First-principles data

CCSD(T)//ωB97X-D3(BJ) gives the gas-phase ion-pair formation e⁻ + InH2(NMe2) → InH(NMe2)⁺ + H⁻ + e⁻ (remark: not checked against measurements) a 0 K thermochemical threshold energy of 8.83 eV.